Calculated properties

- Ti3NbIn2N2 in P3m1: DFT (LDA) net magnetic moment μ 0.00 μ_B/atom